Computed values

HSE06 run on gallium nitride (GaN), pair made of Fe replacing Ga and Li replacing Ga, charge -1, spin 3, about Cs symmetry, nucleus: Ga with 4 N at 1.93 to 1.95 Å, 3.19 Å from the atom with the most spin, mean of 2 alike (remark: a state with opposed spins is lower; not HSE06's ground state; the isotropic part lacks core polarization) finished: principal ⁶⁹Ga hyperfine value (smallest in size) = -9.82 MHz, principal ⁶⁹Ga hyperfine value (middle in size) = -11.4 MHz, principal ⁶⁹Ga hyperfine value (largest in size) = -12.2 MHz